Calculated properties

## gaseous CoCl2Br, name: bromodichlorocobalt
PBE0-D3(BJ)//ωB97X-D3(BJ) results
remark: the triplet is spin-contaminated, so the true gap may differ much
electronic energy of the triplet relative to the quintet: 0.68 eV

## dehydrated amorphous SiO2 with strained, exposed Si sites and 1.4 free OH/nm², C atom (bonded to H, C and N; one of 2 alike) of intact adsorbed imidazole, coverage 0.69 per nm²
r2SCAN ΔSCF on r2SCAN+rVV10 geometries results
remark: its lab check passed, but had no case like this; one small patch, and a learned potential made the glass; the surface is metastable, as it has a lower form
core-level C 1s binding energy (from the vacuum level of the adsorbate-free surface, calibrated to one measured line): 292.65 eV

## CHCHCHC(ads) → CCHCHC(ads) + H(ads) on the Mo(110) surface
RPBE//rev-vdW-DF2 results
activation barrier from the adsorbed reactant: 0.66 eV

## β-Si3N4, (Ti_Si + B_Si) complex, charge -1, Cs symmetry, local vibrational mode: the highest of 3, mostly of atoms other than the defect's B, in a phonon gap
r²SCAN results
share of the mode's kinetic energy (on an N 1.61 Å from the defect's B): 0.03

## Zr(NEtMe)4 adsorbed on a free monolayer of WSe2, coverage 0.66 per nm², intact
HSE06-D3//r2SCAN+rVV10 results
remark: not checked against measurements
adsorption energy (negative if bound): -1.38 eV

## Si4O5N2/Si(001) interface, Si atom (bonded to 3 Si at 2.35 to 2.45 Å; 2.4 Å from the defect's centre; 3.3 Å into the Si from the interface) at a Si vacancy (charge -1; spin moment 1 μB; 1.8 Å into the Si from the interface) in a stack
HSE06 ΔSCF results
remark: atoms' shifts narrowly missed their lab check; one small model of the interface; the mean of any spin-split line; the frozen core made Si's shifts 12% too large in test molecules
core-level Si 2p binding-energy shift (relative to the mean line inside the Si without the defect): -0.89 eV

## clean Cu2O(111) surface, surface Cu atom (bonded to O, and to Cl of the adsorbate; 0.6 Å below the adsorbate-free surface's top heavy atom) beside reacted HCl (split into Cl (on Cu) and H (on O)), coverage 0.81 per nm²
PBEsol ΔSCF on r2SCAN+rVV10 geometries results
remark: its lab check passed, but had no case like this; another termination may be more stable; the surface is metastable, as it has a lower form; includes a rearrangement of the slab; other products may be lower; less sure for a transition metal in a compound
core-level Cu 2p3/2 binding-energy shift (relative to the substrate's own line): 0.24 eV

## adsorbed SiH2Cl2 on a bare α-MoO3 (010) surface, coverage 0.77 per nm², reacted: split into SiHCl2 (on O) and H (on O), 1 Si-H bond opened
r2SCAN+rVV10 results
remark: not checked against measurements; electrons probably enter the slab's conduction band, so it's sensitive to the cell and method; other products may be lower
reactive adsorption energy from the gas (negative if exothermic): -1.96 eV

## the gas-phase protolysis BCl3 + N2H4 → BCl2NHNH2 + HCl
r2SCAN-D4//ωB97X-D3(BJ) results
reaction enthalpy at 298 K: -61.6 kJ/mol

## F-43m phase of InAs with Mg-for-In substitution at 6.25% of the In positions (doping level 1.1×10²¹ cm⁻³), periodic array of neutral dopants, at the undoped r2SCAN+rVV10 lattice, site symmetry -43m
r²SCAN results
remark: not checked against measurements
mean nearest-neighbor distance of Mg: 2.589 Å
displacement of Mg from the lattice site: 0.00 Å
mean nearest-neighbor distance of the replaced atom in the undoped host: 2.634 Å

## GaN(10-10), with one NH2 on each top Ga and one H on each top N, surface N atom (bonded to H and 3 Ga; donating an H bond to N; 1.8 Å below the surface's top heavy atom; one of 6 alike)
r2SCAN on r2SCAN+rVV10 geometries results
Bader charge of N (ground state): -1.51 e
Bader charge of N (with the core hole, counting its charge): -1.32 e

## CuAu-ordered GaAlAs2 (space group P-4m2, #115), Pt_Ga, an ordered alloy
DD-RSH-CAM results
lowest stable charge: -2 e

## HfCp(NMe2)3 adsorbed on chlorinated rutile TiO2(110), with 2.6 terminal Cl and 2.6 bridging Cl per nm², coverage 0.87 per nm², intact
HSE06-D3//r2SCAN+rVV10 results
remark: not checked against measurements; the program warned about an electronic state; the gap nearly closes, so it's sensitive to the cell and method; depends on the slab's thickness
adsorption energy (negative if bound): -1.31 eV

## aqueous cleavage of the Si-O bond of Si((CH2)3NH2)(OH)2-OSiH3 (a cluster model of a low-k film or a silane's monolayer) by HF with H3O⁺, 3 further explicit waters, etchant at 1 mol/L, its parts already together, associative path
r2SCAN-D4/SMD//B3LYP-D4 results
remark: this method missed its lab check
Gibbs energy of the reactant complex relative to the separated reactants (25 °C): -42.9 kJ/mol
Gibbs energy of the first transition state relative to the separated reactants (Si-F forms, 25 °C): 1.2 kJ/mol
Gibbs energy of the first intermediate relative to the separated reactants (adduct, 25 °C): -6.0 kJ/mol
Gibbs energy of the second intermediate relative to the separated reactants (adduct, 25 °C): -15.2 kJ/mol
Gibbs energy of the third transition state relative to the separated reactants (Si-O breaks, 25 °C): -8.5 kJ/mol
Gibbs energy of the product complex relative to the separated reactants (25 °C): -46.6 kJ/mol

## non-crystalline InGaZnO4, Zn atom (bonded to 4 O; to 5 O without the defect; 2.58 Å from the defect) at an O vacancy (charge 0; the missing O was bonded to 1 In and 3 Zn; nearest metals In at 1.6 Å, Zn at 1.8 Å, Zn at 2.2 Å, Zn at 2.6 Å and In at 3.2 Å)
r²SCAN results
remark: not checked against measurements; a learned potential made the glass; with the core hole its sign may differ
initial-state Zn 1s binding-energy shift (relative to its element's mean in the defect-free film): 0.27 eV
initial-state Zn 1s binding-energy shift (relative to the same atom without the defect): 0.20 eV

## atomic N adlayer on the Si/Ti-terminated C54-TiSi2(131) surface (a < b < c), 1.11 nm² cell
RPBE//rev-vdW-DF2 results
remark: not checked against measurements; the surface itself rearranges; lies above a mixture of thinner and denser layers in rev-vdW-DF2
mean formation energy per adsorbate (7.2 per nm², against N2(g)): -0.72 eV
mean formation energy per adsorbate (9.0 per nm², against N2(g)): -0.66 eV
mean formation energy per adsorbate (10.9 per nm², against N2(g)): -0.69 eV
mean formation energy per adsorbate (12.7 per nm², against N2(g)): -0.64 eV
mean formation energy per adsorbate (14.5 per nm², against N2(g)): -0.63 eV

## gaseous TeHI⁻, doublet, anion of: hydridoiodotellurium
ωB97X-D3(BJ) results
zero-point energy: 0.163 eV

## reaction Cu(acac)2* → Cu(acac)* + acac* on Al-terminated θ-CuAl2(001) precovered with 2.7 C2H5 per nm², 1.83 nm² cell, acac: acetylacetonate
harmonic transition-state theory on optB88-vdW//rev-vdW-DF2 results
remark: the same calculation in rev-vdW-DF2 missed its lab check on clean surfaces' barriers; the surface itself rearranges; a bond is so stretched that an adsorbate may be little more than its pieces; it may split as it lands; the saddle has no imaginary mode on a rigid slab; may be too fast, as any rise to the separated fragments isn't counted
log10 of the forward rate constant in s⁻¹ (200 °C): 9.1
log10 of the forward rate constant in s⁻¹ (300 °C): 9.6
log10 of the forward rate constant in s⁻¹ (400 °C): 10.0

## gas-phase reaction NHCHCHNH → NHCHCHN + H
rev-vdW-DF2//PBE0-D3(BJ) results
reaction enthalpy at 298 K: 380.8 kJ/mol

## amorphous indium gallium zinc oxide with an atomic ratio of In:Ga:Zn = 1:3:2, O atom (bonded to 2 Ga and 1 Zn at 1.83 to 1.95 Å), defect-free, quenched sample 3
LAK on r2SCAN geometries results
remark: such values missed their lab check; a learned potential made the glass
quadrupole coupling C_Q of ¹⁷O: 4.83 MHz

## the gas-phase reaction GeMe3(NEtMe) → GeMe3(NHMe) + C2H4
ωB97M-V//PBE0-D3(BJ) results
remark: not checked against measurements
reaction enthalpy at 298 K: 77.6 kJ/mol
Gibbs energy of reaction at 298 K and 1 bar: 26 kJ/mol
Gibbs energy of reaction at 500 K and 1 bar: -9 kJ/mol
Gibbs energy of reaction at 700 K and 1 bar: -44 kJ/mol

## clean (111)-oriented platinum surface, one impact of a neutral 14.3 eV Xe atom, incident at 45° from the normal, on a line that passes 0.94 Å from Pt at the top and 1.90 Å from Pt at the top, slab at 0 K, depths below the host's highest atom, negative above it
r2SCAN molecular dynamics results
remark: one trajectory, not a mean
kinetic energy of the slab (at 90.4 fs): 1.10 eV
kinetic energy of the slab (at 101.5 fs): 2.50 eV
kinetic energy of the slab (at 130.6 fs): 3.61 eV
kinetic energy of the slab (at 170.1 fs): 3.42 eV
kinetic energy of the slab (at 228.3 fs): 1.87 eV
kinetic energy of the slab (at 267.2 fs): 1.84 eV

## the aqueous cleavage of the B-N bond of B(NH2)(OH)-NHB(NH2)2 (a cluster model of boron nitride) by F⁻, 3 further explicit waters, etchant at 1 mol/L, an alternative to the lowest path found, associative path
PBE0-D3(BJ)/SMD//B3LYP-D4 results
remark: this method missed its lab check
Gibbs energy barrier at 25 °C (largest rise from the reactants or any minimum reached first): 97.4 kJ/mol

## amorphous indium gallium zinc oxide with an atomic ratio of In:Ga:Zn = 2:1:1, O atom (bonded to 2 In and 2 Zn; 2.63 Å from the defect) at an O vacancy holding one H (charge -1; as H on metal; the missing O was bonded to 3 In and 1 Zn; nearest metals In at 2.0 Å, In at 2.1 Å, Zn at 2.3 Å, In at 2.5 Å and Zn at 3.3 Å)
HSE06 on r2SCAN geometries results
remark: such values missed their lab check; a learned potential made the glass; it may ionize in a larger cell; metals trap two of the electrons, and in HSE06 such forms are almost never as stable as charge +1; includes a lasting rearrangement of the glass
quadrupole coupling C_Q of ¹⁷O: -1.64 MHz